Simulation summary

* LiP2 in P2_1/c: r²SCAN volume 18.6 Å³/atom